Calculated properties

AM05 run on Pd7AuIn4 in P-6m2, on the lattice of Ni7AuIn4 finished: density of states within about 0.4 eV of the Fermi level = 0.321 states/eV per atom
TPSS run on Ru2Cu3PtAl6 in P4/mmm finished: density of states within about 0.4 eV of the Fermi level = 0.279 states/eV per atom